Calculated properties

Crystal, Space group, Case, Functional, Remark, Result
the gas-phase ligand exchange InH2(CH3) + SiH4 → InH3 + SiH3CH3, -, -, CCSD(T)//ωB97X-D3(BJ), "not checked against measurements; its basis overbinds saddles with such heavy atoms, so the barrier is probably too low", H(TS) − H(separated reactants) at 298 K on the singlet (S = 0) surface 122.5 kJ/mol
the reaction Cu(cod)* → Cu* + cod* on Al/Cu-terminated η2-CuAl(001) (axes b < c < a), -, "cod: 1,5-cyclooctadiene", harmonic transition-state theory on rev-vdW-DF2, this method missed its lab check on barriers, "log10(k1/s⁻¹), forward step, T = 200 °C 3.1; log10(k1/s⁻¹), forward step, T = 300 °C 4.8; log10(k1/s⁻¹), forward step, T = 400 °C 6.1; lg(k_rev/s⁻¹) at 300 °C, site-normalised, unit coverages 5.9"
C_O point defect close to the interface of amorphous HfO2 on amorphous InGaZn4O7, -, "z = 0.2 Å into amorphous HfO2, with z = 0 at interface 1", TASK, one site in one model; one charge is only metastable; includes a wider rearrangement of the stack; an unsure charge correction; its depth differs with its charge; the same calculation in HSE06 missed its lab check, +6/+5 CTL referenced to the VBM of amorphous InGaZn4O7 2.42 eV
hydroxylated wurtzite-phase ZnO(10-10) carrying 3.0 terminal and 3.0 bridging OH with 3.0 co-adsorbed H2O per nm², -, "In atom (in C2H6In; bonded to 2 C, and to 2 O of the surface) of the adsorbed product of the step O-H* + InMe3 → O-InMe2* + CH4, adsorbate coverage of 0.75 per nm²", HSE06 ΔSCF on r²SCAN+rVV10 geometries, not checked against measurements; the product may have lower forms, In 3d5/2 binding energy shift relative to In bonded to 3 C in gas-phase trimethylindium -1.01 eV
trigonal Te, P3121, interstitial P, HSE06, -, "closest phosphorus–tellurium distance, charge state +3 2.46 Å"
gas-phase silylation MoHCp(CO)3 + Si2H6 → Mo(SiH3)Cp(CO)3 + SiH4, -, -, transition-state theory with Eckart tunneling on ωB97M-V//ωB97X-D3(BJ), not checked against measurements, log10 of the high-pressure-limit rate constant (cm³ molecule⁻¹ s⁻¹) at 100 °C -53.9; log10 of the high-pressure-limit rate constant (cm³ molecule⁻¹ s⁻¹) at 200 °C -45.7; log10 of the high-pressure-limit rate constant (cm³ molecule⁻¹ s⁻¹) at 300 °C -40.3; log10 of the high-pressure-limit rate constant (cm³ molecule⁻¹ s⁻¹) at 400 °C -36.4
"otherwise clean GaN(10-10), with one Si atom in the nearest like top site that isn't bonded to the site", -, "reaction CH3* + H* → CH4(g) (recombinative desorption) at two bonded surface atoms (Ga-CH3 and N-H), 1.32 nm² cell", rev-vdW-DF2//r²SCAN+rVV10, not checked against measurements, "E_rxn to fully separated products 1.51 eV; ΔEr to the adsorbed product state, prior to desorption 1.31 eV; desorption energy E_des (gaseous product) 0.20 eV"
the gas-phase dissociative electron attachment e⁻ + Y(NMe2)2(OH) → Y(NMe2)(OH) + NMe2⁻, -, -, r²SCAN-D4//ωB97X-D3(BJ), not checked against measurements, thermochemical threshold at 0 K 2.85 eV
3R-InSe, -, Fe_i defect, DD-RSH-CAM, -, "closest iron–selenium distance, charge state +2 2.71 Å; closest iron–selenium distance, charge state +1 2.68 Å; closest iron–selenium distance, charge state 0 2.49 Å"
beta-Si3N4, -, "Al_Si–Si_N center, charge +1, spin 1/2, on the N site with 3 Si at a mean 1.73 Å, about C1 symmetry, nucleus: Al with 3 N at 1.77 to 1.79 Å and 1 Si at 2.49 Å, part of the defect, 2.49 Å from the atom with the most spin", PBEsol on HSE06 geometries, this charge is never the stable one, ²⁷Al CQ 23.2 MHz; site spin magnetisation (Voronoi-cell integration) 0.088 electrons
sublimation 1/2 Ti2(C8H13O3)2(OiPr)6(s) → TiC17H34O6(g) (C8H13O3 has SMILES CC([O-])=CC(=O)OC(C)(C)C), -, "hypothetical molecular crystal isostructural with its zirconium counterpart, space group P-1, 2 formula units per primitive cell", r²SCAN-D4//rev-vdW-DF2, the same calculation in rev-vdW-DF2 missed its lab check on differences between like compounds, "vibrationless sublimation energy Δ_subE at 0 K 122.9 kJ/mol; latent heat of sublimation at 298 K, estimated by subtracting 2RT from the static energy 118.0 kJ/mol"
zircon-type HfSiO4, -, W_Hf defect, HSE06, -, "zero-phonon line for hole capture in charge state 0 4.03 eV; dFC (hole capture, initial charge state 0) 1.49 eV; ⟨ħω⟩ (h⁺ capture, initial q = 0) 66 meV; S (Huang–Rhys, lower bound) for h⁺ capture at q = 0 22.6; crossing-point barrier for nonradiative multiphonon hole capture by the center in charge state 0 1.07 eV; PL band maximum ħω_max for radiative capture of a VBM hole in charge state 0 2.53 eV"
the reaction SiH3CH3* → SiH2CH3* + H* on Co/Si-terminated CoSi(100) precovered with 2.6 acac per nm², -, "1.56 nm² cell, acac: acetylacetonate", r²SCAN+rVV10//rev-vdW-DF2, the same calculation in rev-vdW-DF2 missed its lab check on clean surfaces' barriers; any barrier to entering the layer is left out; the slab's lower magnetic state isn't used, apparent activation energy relative to the gas-phase reactant -0.34 eV
Ni(CH2CHCH2)2* → Ni(CH2CHCH2)(CH2CHCH)* + H* over Ni-terminated δ-Ni2Si(100) (axes b < a < c) in the presence of 4.8 I per nm², -, cell cross-section 1.05 nm^2, harmonic transition-state theory on optB88-vdW//rev-vdW-DF2, "the same calculation in rev-vdW-DF2 missed its lab check on clean surfaces' barriers; close to its periodic image, so may depend on the cell's size; may be too fast, as any rise to the separated fragments isn't counted", "log10(k1/s⁻¹), forward step, T = 200 °C 2.2; log10(k1/s⁻¹), forward step, T = 300 °C 3.9; log10(k1/s⁻¹), forward step, T = 400 °C 5.2"
amorphous In-Ga-Zn-O (In:Ga:Zn = 1:1:2), -, "H atom (neighbours Zn at 1.66 Å (which has 3 O), Zn at 1.81 Å (3 O); nearest O at 2.61 and 2.87 Å) at an O vacancy holding one H (charge +1; as H on metal; the missing O was bonded to 1 In and 2 Zn; nearest metals Zn at 1.9 Å, Zn at 1.9 Å, In at 2.8 Å, Ga at 3.2 Å and Ga at 3.4 Å)", r2SCAN, "such values missed their lab check, which had only other elements; a learned potential made the glass; the sign means little, as η is near 1", ²H C_Q 0.038 MHz; η (EFG) 0.90
CH3O adsorbed on Ru(0001) precovered with 1.3 (Cp) per nm², -, 1.59 nm² cell, rev-vdW-DF2, this method missed its lab check on clean surfaces; the clean surface's cell may differ in width, "E_ads − E_ads(clean surface), positive if weaker 0.08 eV"
"hydroxylated monoclinic HfO2(-111), with 2.3 terminal OH and 2.3 bridging OH per nm²", -, "band of the C-H stretch of CH2 bonded to C and Ga (mixed with the C-H stretch of CH3 bonded to C; the higher in wavenumber of 2 such; one mode per cell) at the reacting site after the step O-H* + GaEt3 → O-GaEt2* + C2H6, 1.3 nm² cell", PBEsol, such values missed their lab check in r2SCAN+rVV10; the product may have lower forms, harmonic normal-mode frequency 2962 cm^-1
the aqueous cleavage of the Si-Si bond of Si(SiH3)2F-SiH3 (a cluster model of silicon) by HF2⁻ with NH4⁺, -, "3 further explicit waters, etchant at 1 mol/L, its parts already together, associative path", B3LYP-D4/C-PCM, this method missed its lab check, rise in G at 25 °C evaluated between the same two points as the ωB97M-V barrier 111.0 kJ/mol
3C-SiC, -, "Au_C defect, q = +1, n_def = 1 × 10²⁰ cm⁻³, no scattering by free carriers", r²SCAN + T-matrix and Boltzmann transport, "this method missed its lab check on dopants that give free carriers; the defect's scattering is probably a little low; rough, as its electronic state depends on the k-points", reduction in lattice thermal conductivity at 300 K 72 %; excess thermal resistivity at 300 K 5.0 m K/kW
amorphous Ga-Zn mixed oxide with a molar Ga-to-Zn ratio of 1:2, -, "O atom (neighbours Ga at 1.85 Å (which has 4 O), Zn at 1.97 Å (3 O), Zn at 2.06 Å (3 O), Zn at 2.09 Å (5 O); 2.75 Å from the defect) at an O vacancy (charge 0; the missing O was bonded to 1 Ga and 2 Zn; nearest metals Ga at 1.5 Å, Zn at 1.6 Å, Zn at 2.0 Å, Ga at 3.1 Å and Zn at 3.6 Å), spectral broadening 1 eV, measured ZnO peak used as the energy calibration standard", r²SCAN with half a core hole, not checked against measurements; a learned potential made the glass, oxygen K-edge photoabsorption cross section at peak 1 of 2 1.07 Mb; O K-edge XAS intensity at the top of peak 2 of 2 (as a cross section) 0.76 Mb
amorphous Ga-Zn oxide (Ga:Zn = 2:1), -, "Zn atom (bonded to 4 O at 1.89 to 2.05 Å), defect-free, quenched sample 5", r2SCAN, such values missed their lab check; a learned potential made the glass, ⁶⁷Zn quadrupolar coupling constant C_Q 22.8 MHz; η (EFG) 0.36
amorphous Ga-Zn oxide (Ga:Zn = 1:1), -, "O atom (neighbours Ga at 1.83 Å (which has 4 O), Zn at 1.97 Å (4 O), Zn at 2.03 Å (5 O)), defect-free, quenched sample 8, rearranged to a lower form, 1 eV broadening, energy scale calibrated to ZnO's measured peak", r²SCAN with a full core hole, not checked against measurements; a learned potential made the glass, oxygen K-edge photoabsorption cross section at peak 1 of 4 0.97 Mb; O K-edge XAS intensity at the top of peak 2 of 4 (as a cross section) 0.77 Mb; photoabsorption cross-section σ at the 3rd of 4 O K-edge peaks 0.75 Mb; σ_abs at the 4th of 4 O K-edge maxima 0.67 Mb
the gas-phase dissociation ZrCl4(OH2) → ZrCl3(OH2) + Cl, -, -, CCSD(T)//ωB97X-D3(BJ), not checked against measurements, dissociation energy at 0 K 4.76 eV
HF adsorbed on Si-terminated Mo3Si(110) precovered with 14.8 F per nm², -, 1.35 nm² cell, r²SCAN+rVV10//rev-vdW-DF2, the same calculation in rev-vdW-DF2 missed its lab check on clean surfaces; the surface itself rearranges; the layer rearranges into a lower form than its reference; may include a further rebuilding of the surface, "energy of adsorption (negative = exothermic) -0.29 eV; E_ads − E_ads(clean surface), positive if weaker 0.02 eV"